DFT results

Crystal	Case	Method	Shortest center-to-ligand Sb-O distance [Å]	Longest Sb–O distance from the central atom to a ligand [Å]	Oxygen–antimony–oxygen angle [degrees]
gaseous Sb(OEt)2⁺	singlet, cation of: diethoxoantimony	ωB97X-D3(BJ)	1.861	1.881	96